Simulation summary

Compound & System & Method & Remark & Result \\
\hline
t-HfO$_2$ (110) slab in vacuum (P42/nmc, 6 cation layers) & 1 O replaced with 1 NH per face per 26 Å² surface unit cell, indices based on a 3.6 × 3.6 × 5.2 Å unit cell & PBEsol on r2SCAN+rVV10 geometries & not checked against measurements & ΔE$_{bulk}$ of the parent phase relative to the m-phase (P21/c) 134.8 meV per cation \\
a free-standing (111) film of 8 cation layers cut from polar orthorhombic (Pca21) Hf0.5Zr0.5O2 & polar axis c, Hf and Zr in alternate planes, in-plane lattice relaxed, with areas as cut, bare & r2SCAN on r2SCAN+rVV10 geometries & not checked against measurements & ΔE$_{bulk}$ of the parent phase relative to the m-phase (P21/c) 54.6 meV per cation; electron potential energy in vacuum outside the positive polar surface minus that outside the negative one -3.30 eV \\
Pbcn ZrO$_2$ (111) slab in vacuum (2 cation layers) & indices based on a 5.0 × 5.6 × 5.2 Å unit cell, bare surfaces & r2SCAN on r2SCAN+rVV10 geometries & not checked against measurements & ΔE$_{bulk}$ of the parent phase relative to the m-phase (P21/c) 125.9 meV per cation \\